Crystal, Space group, Case, Theory, Remark, Result
In6Te3Se2S, Cm, "sheet, 1 layer", DFT-LDA, -, theoretical direct band gap 0.921 eV
beta-Si3N4, "P63/m, No. 176", "Ge atom occupying a N lattice site (site 1 of 2), 1 in 16", mBJ, -, total spin moment per cell 1 μB; highest spin magnetic moment among all atomic sites 0.230 μB
(11-20) ZrWN2 surface, "P-6m2, No. 187", 5.5 Å film, GGA-PBEsol, -, mean nearest-neighbour distance 2.097 Å; vertical distance between the film's topmost and bottommost nuclei 4.324 Å; shortest interatomic distance d_min 2.032 Å
(11-20) Pb2SSe surface, "R-3m, No. 166", 4.3 Å film, GGA-PBE, -, mean nearest-neighbour distance 2.760 Å; vertical distance between the film's topmost and bottommost nuclei 1.973 Å; shortest interatomic distance d_min 2.728 Å
(100) Ba4BiSb surface, "I4mm, No. 107", 5.3 Å film, GGA-PBE, -, work function φ 2.0 eV
Ti2Nb2CN3, "I4/mmm, No. 139", -, GGA-PBE, doubtful: it includes the strain energy of another functional's geometry, formation energy per atom -1.2 eV/atom
MgZnO2, "R-3m, No. 166", -, GGA-PBEsol, -, a-axis lattice constant 3.007 Å; c-axis length 14.62 Å
LuAlO3, "R3c, No. 161", -, GGA-PBEsol, -, mean atomic volume 10 Å³/atom